DFT results

ordered SnS₁.₂₅Se₀.₇₅ (No. 8), ordered Cm structure with 33% unlike-atom pairs; PBE+D3(BJ); formation energy -0.5 eV/atom
InCu7O4 (P2/m); r2SCAN+rVV10; formation energy -0.5 eV/atom
ordered Mg₀.₂Cd₀.₈S₀.₈Se₀.₂ (No. 119); DFT-LDA; formation energy -0.8 eV/atom
ordered PbHf₀.₅Ti₀.₅O₃ (No. 160); DFT (PBE); formation energy -2.4 eV/atom
ordered Sc₀.₆In₀.₂Ga₀.₂N (No. 8); r2SCAN meta-GGA (remark: doubtful: it includes the strain energy of another functional's geometry); formation energy -1.3 eV/atom
Mg5Se4Te (I-4m2); r2SCAN meta-GGA (remark: doubtful: it includes the strain energy of another functional's geometry); formation energy -1.4 eV/atom
NiSbTe₄ (No. 10); DFT-LDA; formation energy -0.1 eV/atom
TlCrS2 (R-3m); DFT (PBE) (remark: not the ground state; doubtful: it includes the strain energy of another functional's geometry); formation energy -0.6 eV/atom
ordered Sn₀.₄Si₀.₁Ge₀.₅ (No. 160); rSCAN; formation energy 0.1 eV/atom
Rb₂PtGe₂ (No. 164); DFT (PBE); formation energy -0.1 eV/atom
ordered Cd₀.₅Hg₀.₅S (No. 115); r2SCAN+D4; formation energy -0.5 eV/atom
Li₃AuH₄O₄ (No. 8); DFT (PBEsol); formation energy -1.3 eV/atom
W₄NbC₅ (No. 139); PET-OMat-S (machine-learned potential); formation energy 0.1 eV/atom
ScCu2AlO4 (P-3m1); DFT (PBE); formation energy -2.1 eV/atom
CrMnPGe (No. 156); PET-OMat-S (machine-learned potential) (remark: not the ground state); formation energy -0.3 eV/atom
AsNbTe₄, nanosheet; PET-OMat-S (machine-learned potential); formation energy -0.1 eV/atom
In3GaTe4 (I422); MS2 (remark: doubtful: it includes the strain energy of another functional's geometry); formation energy -0.2 eV/atom
MnCrP₈ (No. 5); TPSS (remark: doubtful: it includes the strain energy of another functional's geometry); formation energy -0.3 eV/atom
SnHfMoSe₆ (No. 156); rev-vdW-DF2; formation energy -0.6 eV/atom
Na₂H₂NCl (No. 6); PET-OMat-S (machine-learned potential); formation energy -0.6 eV/atom
WSeO₆ (No. 123); DFT (PBE) (remark: doubtful: it includes the strain energy of another functional's geometry); formation energy -1.0 eV/atom
HfZr2VN4 (P4mm); DFT (PBE); formation energy -1.5 eV/atom
Hg2SSe (Cm); MACE-MPA-0 (machine-learned potential); formation energy -0.2 eV/atom
RbNaPtI₆ (No. 216); PET-OMat-S (machine-learned potential); formation energy -0.8 eV/atom